DFT results

Compound, Symmetry, Case, experiment, Theory, Result
BeSiO3, Ibca, -, -, r2SCAN meta-GGA, theoretical density 2.64 g/cc; cohesive energy 6.37 eV/atom
LuMoF5, P4/m, -, -, r2SCAN+U, theoretical density 4.09 g/cc; formation energy ΔE_cp relative to the most competing phases 193 meV atom⁻¹
AlBO3, C2/c, no spin, -, DFT (PBE), theoretical density 3.70 g/cc; cohesive energy 6.45 eV/atom
Pt2Te2Se, R-3m, -, -, r2SCAN+rVV10, theoretical density 10.55 g/cc; formation energy ΔE_cp relative to the most competing phases 23 meV atom⁻¹; cohesive energy 4.39 eV/atom; DOS at E_F 0.27 per eV per atom
TlWOCl4, C2/m, -, -, r2SCAN+U+rVV10, theoretical density 5.56 g/cc; formation energy ΔE_cp relative to the most competing phases -5 meV atom⁻¹
HgThF6, P-6m2, -, -, r2SCAN meta-GGA, theoretical density 8.65 g/cc; formation energy ΔE_cp relative to the most competing phases 76 meV atom⁻¹; cohesive energy 4.76 eV/atom
Mn5Ni2Zn2Al, C2/m, -, -, r2SCAN meta-GGA, theoretical density 6.77 g/cc; cohesive energy 3.41 eV/atom; DOS at E_F 0.30 per eV per atom
Tl2S, R-3m, -, "Tl2S (R-3): density 8460 kg/m³ (298 K), cohesive energy 2.52 eV per atom (heats of formation)", r2SCAN+rVV10, theoretical density 8.15 g/cc; formation energy ΔE_cp relative to the most competing phases 12 meV atom⁻¹; cohesive energy 3.00 eV/atom; DOS at E_F 0.04 per eV per atom
TlMnO3, P-1, -, -, r2SCAN+U, theoretical density 8.83 g/cc; formation energy ΔE_cp relative to the most competing phases 41 meV atom⁻¹; DOS at E_F 0.03 per eV per atom
Pa3Os2RhP3, P3m1, -, -, DFT (PBEsol), theoretical density 13.23 g/cc; DOS at E_F 0.38 per eV per atom
Ba2PdTe2, Ibam, -, -, DFT (PBE), theoretical density 5.88 g/cc; cohesive energy 3.82 eV/atom
Sm3O4Br, P4/mmm, -, Sm3O4Br (phase not stated): density 6.64 g/cm³ (orthorhombic), DFT (PBE), theoretical density 6.56 g/cc; formation energy ΔE_cp relative to the most competing phases 110 meV atom⁻¹
tetragonal spinel Mn3O4, -, -, density 4.7 g/cm³ (hausmannite), r2SCAN+U, theoretical density 4.80 g/cc; formation energy ΔE_cp relative to the most competing phases -62 meV atom⁻¹
Sr2N, R-3m, -, density 3.547 g/cm³ (X-ray), rev-vdW-DF2, theoretical density 3.63 g/cc; formation energy ΔE_cp relative to the most competing phases -88 meV atom⁻¹; DOS at E_F 0.34 per eV per atom
TlCoCl3, Pnma, -, -, r2SCAN+U, theoretical density 5.22 g/cc; formation energy ΔE_cp relative to the most competing phases 26 meV atom⁻¹
SrLuAlO4, I4mm, -, -, r2SCAN meta-GGA, theoretical density 7.22 g/cc; formation energy ΔE_cp relative to the most competing phases 86 meV atom⁻¹; cohesive energy 6.39 eV/atom
TlPbO(NO2), C2/m, -, -, DFT (PBEsol), theoretical density 7.31 g/cc
Cs2MnBrCl4, P4/mmm, -, -, r2SCAN+U, theoretical density 3.15 g/cc; formation energy ΔE_cp relative to the most competing phases 41 meV atom⁻¹
LuZr2Ga3, Cmcm, -, -, r2SCAN meta-GGA, theoretical density 7.81 g/cc; formation energy ΔE_cp relative to the most competing phases 22 meV atom⁻¹; cohesive energy 4.73 eV/atom; DOS at E_F 0.53 per eV per atom
Pb2(BF4)F3, Cc, -, -, DFT (PBE), theoretical density 4.64 g/cc; formation energy ΔE_cp relative to the most competing phases 14 meV atom⁻¹; cohesive energy 4.58 eV/atom
ScTiSiP, Pmmn, -, -, r2SCAN meta-GGA, theoretical density 3.75 g/cc; formation energy ΔE_cp relative to the most competing phases 55 meV atom⁻¹; cohesive energy 5.38 eV/atom; DOS at E_F 0.58 per eV per atom
Y3Co2Ni7, R-3m, -, -, r2SCAN meta-GGA, theoretical density 7.72 g/cc; formation energy ΔE_cp relative to the most competing phases 30 meV atom⁻¹; cohesive energy 4.81 eV/atom; DOS at E_F 0.72 per eV per atom
KCrO2, I-42d, -, -, r2SCAN meta-GGA, theoretical density 3.40 g/cc; formation energy ΔE_cp relative to the most competing phases 220 meV atom⁻¹; cohesive energy 4.43 eV/atom
Mn3SiN4, P21, -, -, r2SCAN meta-GGA, theoretical density 4.93 g/cc; formation energy ΔE_cp relative to the most competing phases 90 meV atom⁻¹; cohesive energy 4.91 eV/atom; DOS at E_F 0.14 per eV per atom